IrCl(CO)₃* dissociation to IrCl(CO)₂* + CO* on CO-precovered Ir(111) (5.8 CO nm⁻²), simulation cell of 1.03 nm² in the surface plane by harmonic transition-state theory on RPBE//rev-vdW-DF2 (remark: the layer rearranges into a higher form than its reference, and a lower one may exist; may be too fast, as any rise to the separated fragments isn't counted) -> log10 k_fwd (s⁻¹) at 200 °C 8.7, log10 k_fwd (s⁻¹) at 300 °C 9.4, log10 k_fwd (s⁻¹) at 400 °C 9.9, log10 of the probability of reaction per impinging gas molecule at 300 °C, provided the layer does not block it -10.6
step CH₃OH* + O* → CH₃O* + OH* on Ru(0001) with a preadsorbed O coverage of 5.9 nm⁻², simulation cell of 1.02 nm² in the surface plane by harmonic transition-state theory on r2SCAN+rVV10//rev-vdW-DF2 (remark: the same calculation in rev-vdW-DF2 missed its lab check on clean surfaces' barriers) -> log10 of the forward rate constant in s⁻¹ at 200 °C, per site at unit coverages 9.9, log10 of the forward rate constant in s⁻¹ at 300 °C, per site at unit coverages 10.3, log10 of the forward rate constant in s⁻¹ at 400 °C, per site at unit coverages 10.7, log10 of the site-normalized backward rate constant in s⁻¹ at unit coverages, 300 °C 12.7
splitting of chemisorbed Rh(CH₂CHCH₂) into a rhodium adatom and adsorbed CH₂CHCH₂ on Rh(100) by harmonic transition-state theory on rev-vdW-DF2 (remark: this method missed its lab check on barriers; an earlier saddle may be higher) -> log10 k_fwd (s⁻¹) at 200 °C 10.6, log10 k_fwd (s⁻¹) at 300 °C 11.0, log10 k_fwd (s⁻¹) at 400 °C 11.3, log10 of the site-normalized backward rate constant in s⁻¹ at unit coverages, 300 °C 10.0
the reaction MoOCl3* → MoOCl2* + Cl* on Mo(110) precovered with 7.1 CH3 per nm², 1.12 nm² cell by harmonic transition-state theory on r2SCAN+rVV10//rev-vdW-DF2 (remark: the same calculation in rev-vdW-DF2 missed its lab check on clean surfaces' barriers; the layer rearranges into a higher form than its reference, and a lower one may exist; the barrier may be too high, as the path starts above the reactants' lowest state; the saddle has no imaginary mode on a rigid slab; an earlier saddle may be higher; may be too fast, as any rise to the separated fragments isn't counted) -> log10 k_fwd (s⁻¹) at 200 °C 0.3, log10 k_fwd (s⁻¹) at 300 °C 2.5, log10 k_fwd (s⁻¹) at 400 °C 4.0